First-principles data

formula; case; theory; remark; ΔE‡ relative to the separated reactants [eV]; ΔETS, inhibited minus uninhibited surface, each at its best site [eV]
bare Ru(0001) surface; "reaction HfI4 → HfI3* + I* at a full inhibitor layer of pyridine (bound by pyridine → pyridine*; 2.5 per nm²), 1.57 nm² cell"; rev-vdW-DF2//r2SCAN+rVV10; "not checked against measurements; from a constrained structure, not a true saddle; the inhibitors move aside, over an unknown barrier"; -1.39; 3.55